DFT results

## Ge dangling bond (backed by two Si and one Ge) with N in place of the Ge near the interface of SiO2 on relaxed Si0.5Ge0.5(001), z = 0.5 Å into Si0.5Ge0.5, with z = 0 at interface 2
HSE06 hybrid DFT results
remark: one site in one model; shallow levels aren't counted
lowest-energy charge state over the entire Si0.5Ge0.5 bandgap: 0.00 e